Calculated properties

Task: estimate the SOGGA11 result for nickel substituting for copper in tetragonal InCuTe2 in No. 122 (on 1 of 10 sublattice sites) (remark: doubtful: it includes the strain energy of another functional's geometry).
Answer: substitution energy 0.38 eV